First-principles data

According to LDA, Bi replacing Sn in Sn2GeTe4 (space group P-1, No. 2) (1-in-10 replacement) (remark: doubtful: it includes the strain energy of another functional's geometry) has a substitution energy of 0.14 eV.
According to AM05, Pt substituting for Al in B2 IrAl (space group Pm-3m) (1 in 16) (remark: doubtful: it includes the strain energy of another functional's geometry) has a substitution energy of 2.78 eV.
At the MACE-MPA-0 (machine-learned potential) level, Ga replacing Zn in ZnTa2N4 (space group I4_1/amd, No. 141) (1-in-4 replacement) shows a substitution energy of -0.57 eV.
At the AM05 level, Pb substituting for Ga (next to 3 As and 1 P) in InGa3PAs3 (space group Pmm2) (1 in 12) (remark: doubtful: it includes the strain energy of another functional's geometry) shows a substitution energy of 1.70 eV.
At the r2SCAN+D3(BJ) level, Ru replacing Ag in chalcopyrite AgAlSe2 (space group I-42d, No. 122) (1-in-10 replacement) (remark: doubtful: it includes the strain energy of another functional's geometry) shows a substitution energy of 2.24 eV.
According to r2SCAN, Hf replacing Ta in ZrTaN3 (space group Pnma, No. 62) (1-in-8 replacement) (remark: doubtful) has a substitution energy of 0.01 eV.
According to PBEsol, Ni replacing Al (6-fold site) in Y3Ag2Al7 (space group C2/m, No. 12) (1-in-21 replacement) has a substitution energy of -0.08 eV.
At the r2SCAN level, As replacing Nb (site 1 of 2) in NbSe2 (space group P6_3/mmc, No. 194) (1-in-12 replacement) (remark: doubtful: it includes the strain energy of another functional's geometry) shows a substitution energy of 3.40 eV.
According to HSE06, Te substituting for P (site 2 of 4) in InAl7P4As4 (space group Pm) (1 in 16) (remark: doubtful: it includes the strain energy of another functional's geometry) has a substitution energy of 1.81 eV.
At the optPBE-vdW level, Cu replacing Hg in HgPo (space group P3_121, No. 152) (1-in-12 replacement) (remark: doubtful: it includes the strain energy of another functional's geometry) shows a substitution energy of 0.46 eV.
At the SevenNet-l3i5+D3(BJ) (machine-learned potential) level, H replacing O (site 1 of 4) in Mg2SiO4 (space group Cmc2_1, No. 36) (1-in-24 replacement) shows a substitution energy of 6.31 eV.
At the optB86b-vdW level, Sb substituting for P (next to 1 Nb and 5 Ta) in TaNbP2 (space group Pc) (1 in 16) (remark: doubtful: it includes the strain energy of another functional's geometry) shows a substitution energy of 2.78 eV.
At the r2SCAN+rVV10 level, F replacing Cl in KLiPdCl6 (space group P312, No. 149) (1-in-36 replacement) shows a substitution energy of -1.48 eV.
At the mBEEF level, Cd replacing Ge in Ge2N2O (space group Cm, No. 8) (1-in-12 replacement) (remark: doubtful: it includes the strain energy of another functional's geometry) shows a substitution energy of 5.69 eV.
At the MACE-MPA-0 (machine-learned potential) level, As replacing Ge (site 1 of 2) in Si4CGe3 (space group P-4m2, No. 115) (1-in-12 replacement) shows a substitution energy of -0.24 eV.
According to r2SCAN, Cl replacing S in Y6PtTe3S2 (space group C2/m, No. 12) (1-in-8 replacement) has a substitution energy of 1.41 eV.
According to TM, Cl replacing Se in LaPd4Se2 (space group P4_2/mnm, No. 136) (1-in-8 replacement) (remark: doubtful: it includes the strain energy of another functional's geometry) has a substitution energy of 1.11 eV.
At the HSE06 level, In replacing Ag (10-fold site) in Ba5Ag3 (space group Fmmm, No. 69) (1-in-12 replacement) shows a substitution energy of -0.75 eV.
At the PBEsol level, Bi replacing Ca in CaCuSb (space group P6_3/mmc, No. 194) (1-in-8 replacement) shows a substitution energy of 3.03 eV.
According to r2SCAN, As replacing Co (6-fold site) in Hf4Co7Ge6 (space group Im-3m, No. 229) (1-in-14 replacement) (remark: doubtful) has a substitution energy of 3.38 eV.
At the r2SCAN+rVV10 level, Sb replacing Sn (next to 3 In, 4 Ni and 2 Rh) in RhNi5In3Sn3 (space group Pmm2, No. 25) (1-in-6 replacement) shows a substitution energy of 0.22 eV.
At the PBEsol level, Hg replacing Cd in ordered Mg0.75Cd0.25O (space group Cmmm, No. 65) (1-in-4 replacement) shows a substitution energy of 2.08 eV.
According to PBEsol, Ca replacing Ti in Ti3Pt (space group Pm-3n, No. 223) (1-in-24 replacement) has a substitution energy of 2.69 eV.
According to PBEsol, Ta replacing Ge in spinel Ni2GeO4 (1-in-4 replacement) has a substitution energy of -2.57 eV.
According to PBEsol, Si replacing Ge (8-fold site) in Pd25Ge9 (space group P-3, No. 147) (1-in-9 replacement) has a substitution energy of -0.65 eV.
According to SG4, Pb replacing Bi in Sr5Bi3 (space group P6_3/mcm, No. 193) (1-in-12 replacement) (remark: doubtful: it includes the strain energy of another functional's geometry) has a substitution energy of 0.90 eV.
According to HSE06, Fe replacing Ni in Ni3Ga7 (space group Im-3m, No. 229) (1-in-12 replacement) has a substitution energy of 2.83 eV.
According to PBEsol, Fe replacing Zn in Ba2ZnO3 (space group C2/c, No. 15) (1-in-4 replacement) has a substitution energy of 1.19 eV.
At the MACE-MPA-0 (machine-learned potential) level, Re substituting for Nb in NbRh (space group P4/mmm) (1 in 16) shows a substitution energy of 0.32 eV.
At the r2SCAN level, Ir replacing Ru in RuNi3Al4 (space group Cmmm, No. 65) (1-in-4 replacement) shows a substitution energy of -0.38 eV.
According to r2SCAN, Hf substituting for V (site 2 of 4) in ZrNb3V8 (space group P3m1) (1 in 24) has a substitution energy of 0.92 eV.
At the HSE06 level, Cd replacing Bi in Bi2Se3O10 (space group C2/c, No. 15) (1-in-4 replacement) shows a substitution energy of 2.04 eV.